Computed values

bare, unpassivated (110) RuAl, surface Al atom (bonded to 6 Ru and 2 Al, and to O of the adsorbate; level with the adsorbate-free surface's top heavy atom; one of 2 alike) beside reacted RuO4 (split into O2Ru (on Al and Ru) and 2 × O (on Al and Ru)), adsorbed at an areal density of 1.00/nm²
functional: PBEsol ΔSCF on r²SCAN+rVV10 geometries
remark: its lab check passed, but had no case like this; other products may be lower
core-level Al 2p3/2 binding-energy shift (relative to the substrate's own line): 0.36 eV

SiBr4/fluorinated m-HfO2(-111) (18.3 F nm⁻²), associative (non-dissociative) adsorption at 0.76 nm⁻²
functional: HSE06-D3//r²SCAN+rVV10
remark: not checked against measurements; the surface is metastable, as it has a lower form
adsorption energy (negative if bound): -0.71 eV

(101) face of alpha-cristobalite SiO2 carrying 4.9 hydroxyls per square nanometre as single silanols, C atom (in CHNO; bonded to O and N, and to O of the surface) of reacted HNCO (turned into CH2NO2 (with OH from the slab, on Si)), adsorbed at an areal density of 0.61/nm²
functional: r²SCAN ΔSCF on r²SCAN+rVV10 geometries
remark: its lab check passed, but had no case like this; other products may be lower
core-level C 1s binding energy (from the vacuum level of the adsorbate-free surface, calibrated to one measured line): 295.55 eV

a-InGaZnO (In:Ga:Zn = 5:1:3), Zn atom (bonded to 4 O; 3.26 Å from the defect) at interstitial H (charge +1; as a hydroxyl; nearest metals In at 2.5 Å, In at 2.7 Å, Zn at 2.8 Å, In at 2.9 Å and In at 3.0 Å)
functional: DFT-r2SCAN
remark: such values missed their lab check; a learned potential made the glass
quadrupole coupling C_Q of ⁶⁷Zn: 15.5 MHz
field-gradient asymmetry η: 0.58

lone Ni atom on unsupported monolayer 1H-MoS2 with one S vacancy on the upper face, under 2% in-plane biaxial tension, transition-state structure for through-plane migration across the sheet
functional: r²SCAN+rVV10
height above the sheet's mid-plane: -0.07 Å
Bader charge of Ni: 0.15 e
Hirshfeld moment of Ni: 0.00 μB
net spin moment: 0 μB
shortest Ni-Mo distance: 2.23 Å
shortest Ni-S distance: 2.27 Å

gaseous Ru(CO)3(PH3)⁺, doublet, cation of: tricarbonyl(phosphine)ruthenium
functional: ωB97X-D3(BJ)
shortest Ru-C distance (center to ligand): 1.968 Å
longest Ru-C distance (center to ligand): 1.981 Å
Ru-P distance: 2.380 Å
smallest C-Ru-C angle: 91 degrees
largest C-Ru-C angle: 179 degrees
smallest C-Ru-P angle: 89 degrees

splitting of chemisorbed AlHI2 into adsorbed AlHI and an iodine adatom on Al-terminated Al3Ti(110)
functional: RPBE//rev-vdW-DF2
remark: this method puts whole depositions too far uphill
reaction energy (each species adsorbed separately): 0.16 eV

reaction Ru(C6H6)(chd)* → Ru(chd)* + C6H6* on Ru(0001) precovered with 5.0 O per nm², 1.59 nm² cell, chd: 1,3-cyclohexadiene
functional: rev-vdW-DF2
remark: this method missed its lab check on clean surfaces' barriers; the clean surface's value is doubtful; DFT didn't follow the whole path; the saddle is mainly another motion than the bond's breaking
energy of the transition state less that on the clean surface, both relative to the gas: 0.26 eV

CH2CCH(ads) → CH2CC(ads) + H(ads) on IrAl(110) with mixed Al/Ir termination
functional: rev-vdW-DF2
remark: a much lower path may exist
C-H distance in the transition state (breaking bond): 1.51 Å
magnitude of the transition state's imaginary frequency (rigid slab): 699 cm-1
net Bader charge on the adsorbate in the transition state: -0.91 e
zero-point correction to the forward barrier: -0.16 eV

a-InGaZnO (In:Ga:Zn = 1:4:1), O atom (bonded to 1 In and 2 Ga; 2.96 Å from the defect) at an O vacancy holding one H (charge -1; as H on metal; the missing O was bonded to 1 In and 2 Ga; nearest metals Ga at 1.7 Å, In at 1.8 Å, Ga at 2.3 Å, Ga at 3.2 Å and Ga at 3.3 Å)
functional: LAK on r²SCAN geometries
remark: such values missed their lab check; a learned potential made the glass; metals trap two of the electrons, and in HSE06 such forms are almost never as stable as charge +1
quadrupole coupling C_Q of ¹⁷O: 5.08 MHz

a free-standing (112) film of 6 cation layers cut from anatase (I41/amd) TiO2, with 1 × (O added as a peroxide) on each face per 29 Å² cell
functional: r²SCAN+rVV10
remark: not checked against measurements
mean bond length of O bound to 2 cations (at the surface): 1.84 Å
mean Bader charge of O bound to 2 cations (at the surface): -1.04 e
mean bond length of O bound to 3 cations (at the surface): 1.95 Å
mean Bader charge of O bound to 3 cations (at the surface): -1.16 e
mean bond length of peroxide O bound to 2 cations (at the surface): 2.02 Å
mean Bader charge of peroxide O bound to 2 cations (at the surface): -0.57 e

an adlayer of atomic C on Ni(111), 0.85 nm² cell
functional: rev-vdW-DF2
remark: not checked against measurements
mean formation energy per adsorbate (1.2 per nm², against CH4(g) and H2(g)): 1.47 eV
mean formation energy per adsorbate (4.7 per nm², against CH4(g) and H2(g)): 1.48 eV